Computed values

## FeCoSi [P-62m], neutral Fe vacancy, 27-atom cell
DFT (PBEsol) results
electronic DOS in a window of about ±0.4 eV centered on the Fermi energy: 0.908 states/eV per atom
spin polarization around the Fermi energy: -47.76 %
M_tot per cell: 22.07 μ_B
largest on-site spin moment: 2.468 μ_B

## CoNiCuAl2 [P3m1]
EAM (force field) results
min. optical phonon freq. at Γ (imag. as negative): 113.4 1/cm

## Mg3Pb4S7 [R-3m], neutral sulfur vacancy (V_S) (site 4 of 4), 42-atom supercell, referenced to the pure elements
HSE06 hybrid DFT results
remark: doubtful: it includes the strain energy of another functional's geometry
formation enthalpy: 3.42 eV

## GeSi8C [Imm2], neutral interstitial germanium (Ge_i), 50-atom supercell, referenced to the pure elements
DFT (PBEsol) results
remark: doubtful: a reported test of magnetic order or of stability may not show what is said of it
formation enthalpy: -1.06 eV